Simulation summary

HSE06-D3(BJ) on r2SCAN+rVV10 geometries run on one Br atom on suspended graphene with a hexavacancy whose 6 rim carbons are each passivated by one H, translocation transition state (remark: the spin state depends on the k-mesh) finished: net spin moment = 1 Bohr magnetons
HSE06 run on HfSiO4 (hafnium(IV) silicate) (I4_1/amd, no. 141), defect pair of a F atom occupying an O lattice site and a N atom occupying an O lattice site, charge +1, spin 1/2, about Cs symmetry, nucleus: O with 1 Si at 1.63 Å and 2 Hf at 2.10 to 2.32 Å, 2.96 Å from the atom with the most spin, mean of 2 alike finished: ¹⁷O HFC principal value Aii (lowest in magnitude) = -1.78 MHz, oxygen-17 hyperfine interaction tensor eigenvalue with the middle absolute value = -1.87 MHz, ¹⁷O A-tensor eigenvalue of largest magnitude = -8.27 MHz, core correction A1c to the ¹⁷O Fermi-contact hyperfine coupling = 1.55 MHz
rev-vdW-DF2 run on atomic Si on the Al-terminated γ-TiAl(110) surface, indices of the four-atom cell, 1.5 Si atoms/nm², most stable site (remark: metastable, as a structure with a displaced host atom lies lower) finished: Si vibrational frequency (lowest of three modes, frozen lattice) = 65 cm^-1, Si vib. freq. (fixed host, 2nd highest of 3 modes) = 216 cm^-1, frozen-host frequency of the hardest of the three vibrational modes of the silicon atom = 264 cm^-1
r2SCAN run on amorphous InGaZnO4 of low density (5.24 g/cm³), Ga atom (bonded to 5 O; 3.09 Å from the defect) at an O vacancy with one H 4.2 Å away (charge -1; as H on metal; the missing O was bonded to 2 In and 1 Zn; the metals nearest to the vacant site are In at 1.6 Å, In at 1.8 Å, Zn at 2.2 Å, Zn at 2.6 Å and In at 3.4 Å) (remark: such values missed their lab check; a learned potential made the glass; metals trap two of the electrons, and in HSE06 such forms are almost never as stable as charge +1) finished: gallium-71 quadrupolar coupling C_Q = 12.4 MHz, asymmetry ηQ of the quadrupole coupling tensor = 0.80
r2SCAN+rVV10 run on pristine cobalt (0001) substrate, Cl atom (bonded to 3 Co of the surface) of the adsorbed product of the step BCl3 → BCl2* + Cl*, adsorbate coverage of 1.19 per nm² (remark: the product may have lower forms) finished: shortest Cl–Co_surf bond distance = 2.32 Å, largest Cl(adsorbate)–Co(surface) bond distance = 2.36 Å, z − z(top heavy atom of the adsorbate-free surface) = 1.9 Å
PBEsol on HSE06 geometries run on sinoite (disilicon dinitride oxide), defect pair of a B atom occupying a Si lattice site and a P atom occupying a Si lattice site, charge -1, spin 1/2, about C1 symmetry, nucleus: Si with 1 O at 1.63 Å and 3 N at 1.71 to 1.74 Å, 3.16 Å from the atom with the most spin (remark: this charge is never the stable one) finished: spin density integrated over the atom's Voronoi cell = 0.023 electrons
r2SCAN on r2SCAN+rVV10 geometries run on distorted, bare (100) slab of cubic TaN, surface Ta atom (bonded to 5 N, and to C of the adsorbate; 0.6 Å below the adsorbate-free surface's top heavy atom; one of 3 alike) beside intact adsorbed hexafluorobutadiene, adsorbate coverage of 0.65 per nm² (remark: the thin slab distorts; the surface is metastable, as it has a lower form; at best metastable, as a reacted form is lower) finished: ground-state q_Bader(Ta) = 1.91 e, final-state partial charge on Ta from Bader analysis, including the charge of the core hole = 1.40 e, initial-state Ta 4f7/2 CLS range over like atoms (max − min) = 0.21 eV
HSE06 on r2SCAN geometries run on amorphous multicomponent oxide with In, Ga and Zn cations in a mole ratio of 2:1:1, In atom (bonded to 4 O and 1 H; to 6 O without the defect; 1.97 Å from the defect) at an O vacancy holding two H (charge 0; as two H on metals; the missing O was bonded to 1 In, 2 Ga and 1 Zn; nearest metals Ga at 1.7 Å, Zn at 1.8 Å, In at 2.2 Å, Ga at 3.1 Å and In at 3.7 Å) (remark: such values missed their lab check, which had only other elements; a learned potential made the glass) finished: C_Q(¹¹⁵In) = 217 MHz